Computed values

According to HSE06 on r2SCAN geometries, Ge:V (Fd-3m, [V] = 6.8×10²⁰ cm⁻³, 1.56% of Ge sites) (periodically doped with neutral impurities, r2SCAN cell parameters from before doping, excluding SOC, CB edge read at the L point) (remark: not checked against measurements) has a mean energy of the fourth-lowest majority-spin V d level in the conduction band (above the valence band edge) of 1.69 eV, a bottom of the fourth-lowest majority-spin V d level in the conduction band (above the valence band edge) of 1.69 eV, a top of the fourth-lowest majority-spin V d level in the conduction band (above the valence band edge) of 1.69 eV, a filling of the fourth-lowest majority-spin V d level in the conduction band of 0.0 % and a share on V of the fourth-lowest majority-spin V d level in the conduction band of 30 %.